* RuAl(110) with 4.0 Cl per nm² on its terrace, etch step *RuCl2 + *Cl → RuCl3(g) (the Ru is an adatom, and takes Cl from the terrace), 1.00 nm² cell: r²SCAN+rVV10 (remark: not checked against measurements; r2SCAN+rVV10's magnetism here may be an artefact) energy of reaction to the adsorbed products, desorption energy not included 0.87 eV, reaction energy to the adsorbed product in its most stable configuration found 0.51 eV
* reaction ZrCpCl3* + H* → ZrCl3* + CpH* on Al-terminated D023-ZrAl3(110): rev-vdW-DF2 (remark: this method puts whole depositions too far uphill) reaction energy E_rxn, non-interacting separate adsorbates 0.69 eV
* Si3H8* → SiH3SiH2SiH2* + H* step on a NiSi(111) slab with Ni/Si termination and 1.9 acac per nm² already adsorbed, 1.54 nm² cell, acac: acetylacetonate: r²SCAN+rVV10//rev-vdW-DF2 (remark: not checked against measurements; an adsorbed state may be short-lived) reaction energy E_rxn, non-interacting separate adsorbates -1.40 eV
* reaction hfac* → CF3C(O)CC(CF3)O* + H* on Al/Cu-terminated η2-CuAl(001) (axes b < c < a), hfac: hexafluoroacetylacetonate: r²SCAN+rVV10//rev-vdW-DF2 (remark: not checked against measurements) reaction energy E_rxn, non-interacting separate adsorbates 0.75 eV